First-principles data

At the r2SCAN ΔSCF on r2SCAN+rVV10 geometries level, an O atom (in H5O3Si2; bonded to H and O; accepting an H bond from O, donating an H bond to O) of the adsorbed product of the step O-SiH2(SiH3)* + O3 → O-SiH(SiH3)(OOOH)* (earlier: Si3H8 binds at O-H and loses SiH3 as SiH4) on α-cristobalite SiO2(101) surface with 4.9 single silanol groups per nm² (0.61 nm⁻² coverage) (remark: not checked against measurements; the product may have lower forms) shows an initial-state contribution to the O 1s core-level shift relative to O bonded to O in gas-phase O3 of -0.98 eV.

At the r2SCAN ΔSCF on r2SCAN+rVV10 geometries level, a surface O atom (bonded to 2 Hf, and to C of the adsorbate; 0.2 Å above the adsorbate-free surface's top heavy atom; one of 2 alike) beside intact adsorbed CoCp(CO)2 on bare monoclinic HfO2(001) (coverage 0.95 per nm²) (remark: its lab check passed, but had no case like this; the surface is metastable, as it has a lower form; a bond of the surface opens) shows an initial-state component of the O 1s binding energy shift with respect to the substrate line of 1.02 eV.

At the PBEsol ΔSCF on HSE06 geometries level, an O atom (bonded to 1 H at 0.98 Å, 1 Ga at 2.11 Å, 1 In at 2.24 Å and 1 Hf at 2.33 Å; bonded to the added H; 1.9 Å into the amorphous In3GaZn2O8 from the interface) at N on O's site with added H (charge +5; spin moment 1 μB; 1.8 Å into the amorphous In3GaZn2O8 from the interface) in a stack of amorphous HfO2 on amorphous In3GaZn2O8 (remark: atoms' shifts narrowly missed their lab check; one small model of the interface; includes a wider rearrangement of the stack; atoms move off their sites) shows a ΔE_B^initial(O 1s) vs. the same atom without the defect of 1.65 eV and an O 1s ΔBE, final-state part (with defect minus without, same atom) of 0.58 eV.

According to r2SCAN ΔSCF on r2SCAN+rVV10 geometries, an O atom (bonded to N and Si of the surface; accepting an H bond from O) of adsorbed atomic O on β-Si3N4(0001) with 6.0 OH and 6.0 NH per nm² (coverage 0.67 per nm²) (remark: not checked against measurements; the surface is metastable, as it has a lower form; a bond of the surface opens) has an initial-state component of the O 1s binding energy shift with respect to O coordinated by 2 H atoms in gaseous H2O of 2.02 eV.

According to r2SCAN ΔSCF on r2SCAN+rVV10 geometries, an O atom (bonded to H and C, and to La of the surface; donating an H bond to O) of intact adsorbed HCOOH on La2O3(0001) (hexagonal, hydroxylated, 10.0 OH/nm²) (0.83 nm⁻² coverage) (remark: its lab check passed, but had no case like this; one of several forms of this termination; the surface is metastable, as it has a lower form; the substrate's O line converged slowly; at best metastable, as a reacted form is lower; a bond of the surface opens) has an initial-state component of the O 1s binding energy shift with respect to the substrate line of 2.25 eV.

According to r2SCAN ΔSCF on r2SCAN+rVV10 geometries, an O atom (bonded to C) of intact adsorbed CO on (111)-oriented TiN with one NH on every N site of the next growth layer (1.08 nm⁻² coverage) (remark: not checked against measurements; an idealized termination; a bond of the surface opens) has an O 1s BE shift, initial-state part (adsorbate-free surface WF added, reference: O bonded to C in gas-phase CO) of -2.08 eV.

According to r2SCAN ΔSCF on r2SCAN+rVV10 geometries, an O atom (bonded to C and Hf) of intact adsorbed Hf(OiPr)4 on Mo(110) (clean surface) (0.65 nm⁻² coverage) (remark: not checked against measurements) has an initial-state part of the O 1s shift (relative to O bonded to C and Hf in gaseous Hf(OiPr)4, after adding the adsorbate-free surface's work function) of 1.44 eV.